Calculated properties

compound & symmetry & system & functional & remark & result \\
\hline
rutile TiO2 with 2 Ga for Ti and 1 O vacancy in 8 formula units & - & lowest arrangement found, (101) film clamped to the lattice of MoO2, space group P1 & LDA & not checked against measurements; for one orientation of the dopants; the film keeps a shear from its dopants' order & strain applied to the film plane via the basal-plane lattice parameter (tension positive) 5.82 %; in-plane epitaxial strain applied through c (positive for tension) -6.38 % \\
magnesia & - & Nb(Mg), spin-polarized, total moment 2 μB at charge state +1 and 3 μB at charge state 0 & HISS & such values missed their lab check & luminescence band width at 0 K for capture of an electron by the defect with charge +1 0.78 eV \\
monoclinic zirconium oxide & - & Cd(Zr), spin-polarized, total moment 0 μB at charge state 0 and 1 μB at charge state -1 & HISS & a lower electronic state was found; one charge is never the lowest (negative U); one vibration describes it poorly; the host also self-traps holes; from an extrapolated curve; such barriers missed their lab check, and real ones can be far lower & Marcus barrier for hole capture in charge state -1 0.20 eV \\
previously adsorbate-free (110) face of rutile-structure GeO₂ loaded with 3.7 HBr per square nanometer & - & removal of one surface atom as H2O(g), 1.07 nm^2 surface supercell & HSE06//r2SCAN+rVV10 & not checked against measurements; an upper bound; sensitive to the slab's thickness & removal energy of the most easily removed site found, with surface species providing any ligands 3.02 eV \\
baddeleyite-type hafnium dioxide & - & nearest-neighbor In(Hf)–N(O) pair, most stable configuration of each charge state & DD-r2SCAN & not checked against measurements & algebraically smallest eigenvalue of P_ij, the elastic dipole tensor, in the +4 charge state with E_F at the valence-band edge (positive if the crystal expands) 8.2 eV; intermediate principal value of the elastic dipole tensor (positive = expansive) for charge state +4, Fermi level at the VBM 21.0 eV; largest principal value of the elastic dipole tensor in charge state +4 with the Fermi level at the VBM (positive for lattice expansion) 22.0 eV \\
indium gallium oxide (amorphous, 1 In per 2 Ga) & - & In atom (bonded to 5 O and 1 H; to 5 O without the defect; 2.45 Å from the defect) at interstitial H (charge -1; as H on metal; nearest metals Ga at 1.7 Å, In at 1.9 Å, In at 2.4 Å, Ga at 2.9 Å and Ga at 3.4 Å) & r²SCAN & such values missed their lab check, which had only other elements; a learned potential made the glass; usually not the lowest form at this charge & ¹¹⁵In quadrupole coupling C_Q (eQV_zz/h) -190 MHz; quadrupolar asymmetry parameter η_Q 0.41 \\
solid BaF₂ & Fm-3m & etch reaction BaF2(s) + 2 NH3(g) → BaF2(NH3)2(g) & r2SCAN+rVV10 & - & overall reaction energy per removed atom 2.68 eV \\
amorphous Ga₂O₃ (a-Ga₂O₃) & - & O atom (bonded to 4 Ga; 2.93 Å from the defect) at interstitial H (charge +1; as a hydroxyl; nearest metals Ga at 2.5 Å, Ga at 2.5 Å, Ga at 2.6 Å, Ga at 2.8 Å and Ga at 2.8 Å) & LAK on r2SCAN geometries & such values missed their lab check; a learned potential made the glass & C_Q (e²qQ/h) of ¹⁷O -1.82 MHz \\
gas-phase W(CH₃)₂F₄···Al(CH₃)₃ adduct formed prior to ligand exchange to W(CH₃)₃F₃ and Al(CH₃)₂F & - & calculated as a singlet & PW6B95-D3(BJ)//ωB97X-D3(BJ) & not checked against measurements & enthalpy at 298 K with respect to the infinitely separated reactants -56.8 kJ mol⁻¹ \\
alpha-aluminium oxide & R3̄c & nearest-neighbor Ca(Al)–V(Al) pair, charge -3, spin 1/2, about C1 symmetry, nucleus: Al with 6 O at 1.79 to 1.99 Å, 1.79 Å from the atom with the most spin & PBEsol on HSE06 geometries & - & ²⁷Al nuclear quadrupole coupling constant (NQCC) -7.55 MHz; spin-up minus spin-down electron count in the atom's Voronoi cell -0.001 electrons \\
3R-molybdenum(IV) sulfide & R3m & Gd(Mo), μ_i = μ_i(pure element) for every species & rev-vdW-DF2 with HSE06 band edges & the guest's 4f shell is frozen; not checked against measurements & formation energy (E_F = E_g/2) 0.72 eV; energetically most favorable charge state, Fermi level halfway between VBM and CBM -1 e \\
a-ZrO₂-coated a-SiO₂ & - & Zr atom (bonded to 5 O at 1.94 to 2.24 Å and 1 Si at 2.88 Å; 2.0 Å from the defect's centre; 1.3 Å into the amorphous ZrO2 from the interface) at an O vacancy (charge 0; 0.3 Å into the amorphous ZrO2 from the interface) in a stack & r2SCAN ΔSCF on HSE06 geometries & atoms' shifts narrowly missed their lab check; one small model of the interface & XPS binding-energy shift of Zr 3d from the same atom's defect-free value -0.30 eV \\
clean Cu(111) & - & C atom (bonded to 3 H and N; one of 2 alike) of intact adsorbed AlH3(NEtMe2), θ = 1.14 nm⁻² & RPBE ΔSCF on r2SCAN+rVV10 geometries & its lab check passed, but had no case like this; at best metastable, as a reacted form is lower; the hole is probably overscreened in this small cell; a charge-transfer final state, so the main line may lie higher & E_B(C 1s) (E_F = 0, calibrated to one experimental line) 287.04 eV \\
InAl3P4 & P-43m & Sb on Al's site, an ordered alloy & G0W0@r2SCAN + r2SCAN relaxation energies & the host's gap may be too narrow; not converged with the cell's size; not checked against measurements & (2+/+) double donor level above the valence band 1.21 eV; (+/0) donor level above the valence band 1.64 eV \\
S substitution for Ru at the coincidence-lattice interface between RuAl(110) and O-terminated α-quartz SiO₂(0001) & - & solute at its lowest-energy site, one per 1.26 nm², with SiO₂ strained 1.1% and -1% to fit a 10:6 surface-cell match at 0° rotation & r²SCAN & an idealized interface, with no sites tried inside the SiO2; the partner has distorted; may not be fully relaxed; the host has moments that may be an artifact; the interface was relaxed in a higher electronic state & shortest S-Ru distance from the solute 2.26 Å; shortest S-Al distance from the solute 2.45 Å; shortest S-O distance from the solute 2.79 Å; q_Bader of the S solute -1.00 e; sulfur solute atomic volume from Voronoi analysis 16.5 Å³ \\
indium gallium oxide (amorphous, 3 In per 1 Ga) & - & In atom (bonded to 5 O; to 6 O without the defect; 3.23 Å from the defect) at interstitial H (charge +1; as a hydroxyl; nearest metals In at 2.6 Å, In at 2.6 Å, In at 2.6 Å, In at 2.8 Å and In at 3.2 Å) & HSE06 on r2SCAN geometries & such values missed their lab check, which had only other elements; a learned potential made the glass; includes a lasting rearrangement of the glass & ¹¹⁵In quadrupole coupling C_Q (eQV_zz/h) -378 MHz \\